r2SCAN meta-GGA gives a (110) slab of Heusler Ni2CuSb (10.4 Å film) a density of states within about 0.2 eV of the Fermi level of 0.584 states/eV per atom.